CaLa2BiO6 [#146] by r²SCAN shifted to the HSE06 gap → long-wavelength index of refraction 2.22, optical permittivity ε_opt 4.92, 589 nm refractive index 2.27, long-wavelength birefringence 0.070, birefringence at a wavelength of 589 nm 0.184, direct optical absorption onset E_onset at 1 μm⁻¹ 1.30 eV